| compound | space group | system | method | result |
|---|---|---|---|---|
| GeSi3C | No. 160 | +2.4% biaxial strain in the (0001) plane | GFN1-xTB (tight binding) | DOS within ~0.2 eV of E_F 0.077 states/eV per atom; E_strained − E_unstrained 11.04 meV per atom; avg. in-plane stress (+ = tension) 4.010 GPa |
| NiCuSe2S2 | No. 10 | +1.5% uniaxial strain along [001], other dimensions held | optB88-vdW | DOS within ~0.2 eV of E_F 0.548 states/eV per atom |
| AgAuO | P4/mmm | - | PBEsol | DOS within ~0.2 eV of E_F 0.237 states/eV per atom; Fermi-surface average of v_F 7.522 10⁵ m/s; C11 144.4 GPa; C12 148.7 GPa; C13 66.91 GPa; C33 243.3 GPa |
| Ru3Ge | No. 221 | on the lattice of Fe3Ge | PBE | DOS within ~0.2 eV of E_F 1.360 states/eV per atom; Fermi-surface average of v_F 3.126 10⁵ m/s |
| HfZr4N5 | No. 87 | - | r2SCAN | DOS within ~0.2 eV of E_F 0.307 states/eV per atom |
| Mn2Ni2N | No. 65 | at 12 GPa | PBE | DOS within ~0.2 eV of E_F 0.735 states/eV per atom; spin polarization near E_F -26.50 %; largest local spin magnetic moment μ_spin 2.612 Bohr magnetons |
| MnFeNi6 | P4/mmm | +1.6% biaxial strain in the (001) plane | PBEsol | DOS within ~0.2 eV of E_F 0.744 states/eV per atom; spin polarization near E_F -39.80 %; largest local spin magnetic moment μ_spin 3.230 Bohr magnetons |
| Co4HfZrSi4 | Cmmm | +3% biaxial strain in the (001) plane | PBE | DOS within ~0.2 eV of E_F 0.521 states/eV per atom |
| Rb2WI6 | Fm-3m | - | rev-vdW-DF2 | DOS within ~0.2 eV of E_F 1.038 states/eV per atom |
| Au2InAs | No. 31 | - | PBE | DOS within ~0.2 eV of E_F 0.347 states/eV per atom |
| Ni3Al4 | Cm | - | r2SCAN | DOS within ~0.2 eV of E_F 0.303 states/eV per atom |
| Pt6InBi | No. 123 | - | LDA | DOS within ~0.2 eV of E_F 0.431 states/eV per atom |
| TiNbAlC | No. 187 | +3% uniaxial strain along [0001], other dimensions held | PBEsol | DOS within ~0.2 eV of E_F 0.348 states/eV per atom; E_strained − E_unstrained 10.58 meV per atom; uniaxial stress (+ tensile, − compressive) 7.891 GPa |
| InScAsI | No. 187 | - | vdW-DF-cx | DOS within ~0.2 eV of E_F 0.378 states/eV per atom |
| Sc2AgTiN4 | No. 187 | -1% biaxial strain in the (0001) plane | revPBE | DOS within ~0.2 eV of E_F 0.167 states/eV per atom; E_strained − E_unstrained 1.910 meV per atom; avg. in-plane stress (+ = tension) -2.779 GPa |
| TaTi2VSi4 | No. 25 | - | PBE | DOS within ~0.2 eV of E_F 0.602 states/eV per atom |